Computed values

Task: estimate the LDA result for a neutral Mg vacancy in K2MgSnTe4 [I-42m] (32-atom cell, from the pure elements) (remark: doubtful: it includes the strain energy of another functional's geometry).
Answer: formation enthalpy 3.74 eV

Q: What does PBEsol give for the (10-10) surface of KFeMo2O8 [P-3m1] (4.9 Å film)?
A: The total magnetic moment per atom is 0.25 μ_B/atom.

Task: estimate the HSE06 result for Mg3In2Ge3N8 [P-4, #81].
Answer: calculated largest energy gap near the Fermi level 2.675 eV and calculated E_LUMO − E_HOMO 2.675 eV

Q: What does HSE06 give for the (110) surface plane of Fe4Al3Si [P4/mmm, #123] (4.0 Å thin film) (remark: doubtful)?
A: The spin polarization ratio near the Fermi energy is 16.98 %.

Task: estimate the PBEsol result for Mg2NiAu4 [I4/mmm, #139].
Answer: electronic DOS in a window of about ±0.4 eV centered on the Fermi energy 0.317 states/eV per atom

Q: What does MS1 give for W substituting for Mo in Zr6MoAg [C2/m] (1 in 4)?
A: The electronic DOS in a window of about ±0.4 eV centered on the Fermi energy is 1.054 states/eV per atom.

Task: estimate the PBEsol result for the (10-10) surface plane of InGa3Al2N6 [P31m, #157] (9.6 Å thin film).
Answer: electron affinity 4.16 eV

Q: What does PBEsol give for a film with its surfaces parallel to the (110) planes of TaOsSb (film thickness ~13 Å, plane indexed on the ordered lattice, Bi replacing the outermost Sb atoms)?
A: The work function is 4.25 eV.

Task: estimate the r2SCAN result for ordered GaAs0.5Sb0.5 [P1, #1].
Answer: length of lattice vector a 4.179 Å, b 7.218 Å and c 14.45 Å

Task: estimate the vdW-DF2 result for Cu substituting for Pd (next to 2 Mo and 10 Pd) in MoPd7 [Fmmm] (1 in 28).
Answer: electronic DOS in a window of about ±0.4 eV centered on the Fermi energy 0.976 states/eV per atom

Task: estimate the r2SCAN+SOC result for the (100) surface plane of ordered PtGe0.5Sn0.5 [Pmmn, #59] (6.0 Å thin film).
Answer: electronic DOS in a window of about ±0.2 eV centered on the Fermi energy 0.390 states/eV per atom

Q: What does PET-OMAD-S (machine-learned potential) give for MgPb7Se7S [Cm]?
A: The polycrystalline shear modulus in the Voigt-Reuss-Hill approximation is 23.22 GPa, the Young's modulus (Voigt–Reuss–Hill average) is 60.05 GPa, the Γ-point frequency of the computational cell's topmost phonon branch is 198.4 1/cm, the ΔH_mix relative to MgPb7Se8 (C2/m) and MgPb7S8 (C2/m) is 2.801 meV atom⁻¹, the Poisson's ratio (Hill) is 0.293 and the polycrystalline longitudinal elastic wave velocity vl is 3.170 km s⁻¹.

Q: What does TM give for a neutral vacancy on the Ag sublattice (next to 4 Te) in AuAg5Te8 [I-4, #82] (28-atom supercell, elemental reference states) (remark: doubtful: it includes the strain energy of another functional's geometry)?
A: The formation enthalpy is 0.19 eV.

Q: What does r2SCAN give for ScPtNiGa [P-6m2, #187]?
A: The electronic DOS in a window of about ±0.2 eV centered on the Fermi energy is 0.629 states/eV per atom.

Q: What does PBEsol give for C substituting for B in Pd2B [Pnnm] (1 in 8)?
A: The substitution energy E_sub is 1.87 eV.

Task: estimate the r2SCAN result for the (111) surface plane of Y3Al [Pm-3m, #221] (5.4 Å thin film).
Answer: work function 3.57 eV